DFT results

According to r2SCAN meta-GGA, an ordered alloy with Zn on 1 of 16 Ge sites in Ge in Fd-3m (neutral Ge15Zn cell of symmetry F-43m, in tension along [111], other stresses relaxed) has an interatomic distance for the most elongated Ge–Ge neighbor pair under 12.5% tensile strain of 2.704 angstrom, an interatomic distance for the most elongated Ge–Ge neighbor pair under 15% tensile strain of 2.774 angstrom, an interatomic distance for the most elongated Ge–Ge neighbor pair under 17.5% tensile strain of 2.852 angstrom, an interatomic distance for the most elongated Ge–Ge neighbor pair under 20% tensile strain of 2.942 angstrom and an interatomic distance for the most elongated Ge–Ge neighbor pair under 22.5% tensile strain of 3.034 angstrom.